Formula & Symmetry & System & Functional & Theoretical bandgap [eV] \\
\hline
trigonal silicon disulfide & P3$_2$21 & under 1.5 GPa pressure & HSE06 hybrid DFT & 3.42 \\